Simulation summary

According to PBEsol on HSE06 geometries, a complex of a H interstitial defect and a Ca-for-Al substitution in corundum (alumina) (q = -1, S = 1/2, approximately C1 symmetry) (remark: this charge is never the stable one) has a net spin magnetization summed over all Al sites of 0.03 electrons, a net spin magnetization summed over all Ca sites of 0.00 electrons, a net spin magnetization summed over all H sites of 0.61 electrons and a net spin magnetization summed over all O sites of 0.36 electrons. At the DD-PBE0 on HSE06 geometries level, a complex of a Zn-for-Al substitution and a Zn-for-Al substitution in wurtzite aluminum nitride [P6_3mc, no. 186] (q = +1, S = 3/2, approximate Cs symmetry) shows a net spin magnetization summed over all Al sites of 0.00 electrons, a net spin magnetization summed over all N sites of 2.82 electrons and a net spin magnetization summed over all Zn sites of 0.18 electrons.